Computed values

Crystal, Space group, Case, Functional, Result, experimental value
cubic perovskite PbSnO₃, -, -, rVV10, Poisson's ratio (Hill) 0.269; polycrystalline longitudinal sound velocity 5.433 km s⁻¹; polycrystalline shear wave velocity 3.053 km s⁻¹; θD^el 418.2 K, -
WSe₂, -, two-dimensional (2D) nanosheet, PET-MAD-S 1.6+D3(BJ) (machine-learned potential), min. optical phonon freq. at Γ (imag. as negative) 160.1 1/cm, -
ZrN, "P6₃/mmc, No. 194", -, DFT-PBEsol, formation energy -2.13 eV atom⁻¹, ZrN (Fm-3m): formation enthalpy -365.5 kJ/mol (298 K)
Bi₂TiAlO₆, "Amm2, No. 38", -, DFT-PBE, magnetization M 0.04 μB per atom, -
CoNi₆Cu, "P4/mmm, No. 123", -, optB88-vdW, density of states within about 0.2 eV of the Fermi energy 1.175 states/eV per atom; spin polarization near EF -71.33 %; largest atomic spin magnetic moment 1.667 μ_B, -
LaYO3, Cm, -1% biaxial strain in the (001) plane, DFT (LDA), unit-cell parameter a 14.24 Å; b lattice parameter 3.506 Å; lattice parameter c 8.859 Å; mass density 6.326 g/cc; avg. NN distance rNN 2.249 Å; shortest O–neighbor distance in the first coordination shell 2.180 Å, -
Pb2BiTaO6, Amm2, +3.38% shear strain between [001] and [100], DFT (LDA), me* 0.52 m_e, -
Co₂AgCu, "P2/m, No. 10", -, PET-OMat-S (machine-learned potential), formation energy 0.33 eV atom⁻¹, -